crystal; space group; method; result; expt.
orthorhombic Ca₂AgGaF₈; #65; DFT-HSE06; "calculated smallest direct gap 4.77 eV; calculated electronic band gap Eg with SOC included 4.43 eV"; -
orthorhombic gallium oxychloride; #59; DFT-HSE06; "calculated smallest direct gap 5.55 eV; calculated electronic band gap Eg with SOC included 5.35 eV"; -
monoclinic C₈H₇CuF₃N₄O₄S; #9; DFT-HSE06; calculated smallest direct gap 4.45 eV; -
triclinic Li₂CaNpCl₈; #2; r2SCAN+U; "calculated smallest direct gap 2.36 eV; calculated electronic band gap Eg with SOC included 2.27 eV"; -
triclinic C₂₆H₁₀F₈; #2; DFT-HSE06; "calculated smallest direct gap 3.19 eV; calculated electronic band gap Eg with SOC included 3.17 eV"; -
rhombohedral Na₃Li₃MgCl₈; #166; DFT-HSE06; "calculated smallest direct gap 6.95 eV; calculated electronic band gap Eg with SOC included 6.91 eV"; -
monoclinic KSb; #14; DFT-HSE06; "calculated smallest direct gap 1.25 eV; calculated electronic band gap Eg with SOC included 1.18 eV; calculated minimum direct band gap with spin-orbit coupling 1.20 eV"; band gap = 0.9 eV
K6PtAs2; R-3m; DFT-HSE06; "calculated smallest direct gap 0.40 eV; calculated electronic band gap Eg with SOC included 0.28 eV; calculated minimum direct band gap with spin-orbit coupling 0.28 eV"; -